Within a mean-field microkinetic model on r2SCAN+rVV10//rev-vdW-DF2 (worse than guessing on published processes), thermal atomic layer deposition of MoSi2 on the Si-terminated (112) surface of tetragonal MoSi2 using alternating Mo(N(CH3)2)4 and SiH3Cl pulses, Mo(N(CH3)2)4 first (doses: 10 Pa for 2 s then 100 Pa for 10 s, with 5 s purges) (remark: this model missed its lab check; growth from the precursor alone may be false; the model has no sink for the precursor's carbon, so any that stays limits growth; self-limited growth, off the film's composition) is found to have a net Mo growth per cycle (200 °C) of 0.68 atoms/nm².
Within a mean-field microkinetic model on r2SCAN+rVV10//rev-vdW-DF2 (worse than guessing on published processes), thermal ALD of Mo5Si3 on Si-terminated Mo5Si3(110) from MoO2Cl2, then SiHCl3, then H2 (doses: 10 Pa for 2 s then 100 Pa for 10 s then 100 Pa for 10 s, with 5 s purges) (remark: this model missed its lab check; some by-products' volatility is assumed; saturation is unsure, as dense layers rebuild the surface; no growth of Mo5Si3, with solid SiO2 favoured; that may be false, as this functional puts deposition too far uphill) is found to have a net Mo growth per cycle (100 °C) of 0.00 atoms/nm², a net Si growth per cycle (100 °C) of 0.00 atoms/nm², a net Mo growth per cycle (200 °C) of 0.00 atoms/nm², a net Si growth per cycle (200 °C) of 0.00 atoms/nm², a net Mo growth per cycle (300 °C) of 0.00 atoms/nm² and a net Si growth per cycle (300 °C) of 0.00 atoms/nm².
Within a mean-field microkinetic model on RPBE//rev-vdW-DF2 (worse than guessing on published processes), thermal ALD of Mo on Mo(110) from MoF5, then Al(CH3)3 (doses: 10 Pa for 2 s then 100 Pa for 10 s, with 5 s purges) (remark: this model missed its lab check; saturation is unsure, as dense layers rebuild the surface; no growth of Mo, with solid C favoured; that may be false, as this functional puts deposition too far uphill) is found to have a net Mo growth per cycle (100 °C) of 0.00 atoms/nm², a net Mo growth per cycle (200 °C) of 0.00 atoms/nm², a net Mo growth per cycle (300 °C) of 0.00 atoms/nm² and a net Mo growth per cycle (400 °C) of 0.00 atoms/nm².